With HSE06, we obtain for Ba2TlSbO6 in R-3 a mean atomic volume of 15 Å3/atom.

Calculations on Ni7Sn3 in C2/m with PBEsol yield a mean atomic volume of 13 Å3/atom.

With r2SCANh, we obtain for orthorhombic-I ZrO2 in Pbca (-1.6% biaxial strain in the (001) plane) a calculated Eg of 5.3 eV. Measurements on unstrained ZrO2 (phase not stated) find a band gap of 5.8 eV (indirect).

Calculations on In2Te3 in P3m1 with LDA (remark: doubtful: it includes the strain energy of another functional's geometry) yield a total energy with respect to the F-43m structure of 169.5 meV per atom.

With SevenNet-l3i5 (machine-learned potential), we obtain for Sr2LaTaO6 in R-3 a minimum optical phonon frequency ω_min at the Γ point (imaginary modes negative) of 67.56 cm⁻¹.

With LDA, we obtain for V4N in Pm-3m a formation energy per atom of -0.6 eV atom⁻¹.

With r2SCAN+rVV10, we obtain for SnAu2InBi in P3m1 a mean atomic volume of 28 Å3/atom.

Calculations on Hf2PtNiGe2 in R3m (fixed Ti2PtNiGe2 cell) with PBEsol yield a reciprocal of the direction-averaged inverse hole effective mass of 0.612 m0, a modulus of rigidity (Hill average) of 90.50 GPa, a modulus of elasticity (Hill average) of 241.3 GPa, a stiffness matrix element C11 of 359.9 GPa and a stiffness matrix element C12 of 186.3 GPa.

With r2SCAN+SOC, we obtain for Ti4Mn2Rh4Au2Al3Ga in Fmm2 a density of states N(E) averaged over approximately EF ± 0.4 eV of 0.373 states/eV per atom.

With LDA, we obtain for C26H16O2 in P21/c (at 0.5 GPa) a calculated direct band gap of 1.857 eV.

Calculations on C8H20Cl4Se2Sn in P21/c (at 0.5 GPa) with DD-RSH-CAM yield a calculated Eg of 5.4 eV.

Calculations on Cd6S2Se3Te in Cm ((001) plane strained biaxially by -1.6%) with LDA yield an E_strain of 2.864 meV per atom and an average in-plane stress (σxx + σyy)/2 (tensile > 0) of -1.051 GPa.